Q: What does LDA + Landauer transport give for the Σ7(321)[-111] symmetric tilt GB of CsCl-type RuAl with Mn replacing Ru (GB solute coverage = 1.0 atoms nm⁻²) (remark: the same calculation in r2SCAN missed its lab check on pure metals' clean boundaries; what a magnetic solute adds depends strongly on the functional; may not be converged)?
A: The specific resistance of one spin channel alone (spin up) is 2.01 fΩ m² and the specific resistance of one spin channel alone (spin down) is 2.22 fΩ m².

Task: estimate the r2SCAN result for Y_Ni in NiSi2 (Fm-3m).
Answer: Bader charge of Y 1.39 e, magnetic moment of Y 0 μB, relaxation volume 22.8 Å³, shortest Y-Si distance 2.59 Å and shortest Y-Ni distance 3.14 Å

Q: What does PBEsol ΔSCF on r2SCAN+rVV10 geometries give for a surface N atom (bonded to 2 H and 2 Si; donating 2 H bonds to O; 1.3 Å below the adsorbate-free surface's top heavy atom) beside intact adsorbed Si2Cl6 on β-Si3N4 (0001) with surface densities of 6.0 nm⁻² for OH and 6.0 nm⁻² for NH (adsorption density 0.67 nm⁻²) (remark: its lab check passed, but had no case like this; the surface is metastable, as it has a lower form; partly dissociated, with a bond stretched by over 18%; a bond of the surface opens)?
A: The core-level N 1s binding energy (from the vacuum level of the adsorbate-free surface, calibrated to one measured line) is 405.73 eV and the core-level N 1s binding-energy shift (relative to the substrate's own line) is 2.81 eV.

Q: What does HSE06-D3(BJ)//r2SCAN+rVV10 with a ωB97M-V cluster correction give for the etch step (*Ge)(*GeH)2Ge(OH) + H2O(g) + NH3(g) → (*GeH)2Ge(OH)2 + *GeH + NH3(g) (H2O breaking the Ge-Ge back bond, with NH3 as the proton's relay) on Ge(110) surface with each topmost Ge atom bonded to one H atom (computational cell spanning 1.36 nm² in the surface plane) (remark: not checked against measurements)?
A: The co-adsorption energy of both molecules before reaction (negative if bound) is -0.79 eV, the reaction energy (from the separated reactants to the separated products) is 0.34 eV, the reaction energy (from the separated reactants to the adsorbed products, before desorption) is 0.17 eV and the desorption energy of the gaseous product is 0.17 eV.

Q: What does DD-PBE0 on HSE06 geometries give for B on Mg's site next to a vacancy of Mg in MgO (Fm-3m) (charge 0, spin 1/2, about Cs symmetry, nucleus: B with 3 O at 1.39 to 1.45 Å and 2 Mg at 2.40 Å, part of the defect, 3.34 Å from the atom with the most spin) (remark: HSE06, which gave the structure, may spread the hole too far)?
A: The isotropic ¹¹B hyperfine coupling a is -0.78 MHz, the axial ¹¹B hyperfine coupling b (A∥ = a + 2b) is 0.61 MHz, the quadrupole coupling eQVzz/h of ¹¹B is 3.54 MHz and the net spin on the atom (in its Voronoi cell) is -0.001 electrons.

Task: estimate the rev-vdW-DF2 result for solid Ce2(dme)3(hfac)6 (ordered model of a disordered molecular solid, P21/c symmetry, primitive-cell Z = 2).
Answer: density 1.948 g/cm³ and lattice constant along the unique axis 13.930 Å

Task: estimate the HSE06 on r2SCAN geometries result for an O atom (bonded to 1 Ga and 2 Zn; 3.14 Å from the defect) at interstitial H (charge -1; as H on metal; nearest metals Zn at 1.6 Å, Zn at 1.8 Å, Zn at 2.9 Å, In at 3.3 Å and Ga at 3.5 Å) in amorphous oxide with a metal composition of In:Ga:Zn = 1:2:1 (remark: such values missed their lab check; a learned potential made the glass; usually not the lowest form at this charge; includes a lasting rearrangement of the glass).
Answer: quadrupole coupling C_Q of ¹⁷O 4.26 MHz

Q: What does r2SCAN give for the (Be_Ga–S_As) defect complex in GaAs (charge state 0)?
A: The Bader charge of As (mean over 3 atoms 2.9 Å from the defect's centre) is -0.92 e, the Bader charge of Ga (mean over 3 atoms 3.1 Å from the defect's centre) is 0.75 e, the Bader charge of Ga (mean over 6 atoms 4.1 Å from the defect's centre) is 0.66 e, the Bader charge of Ga (mean over 2 atoms 5.0 Å from the defect's centre) is 0.67 e and the Bader charge of As (mean over 2 atoms 5.0 Å from the defect's centre) is -0.67 e.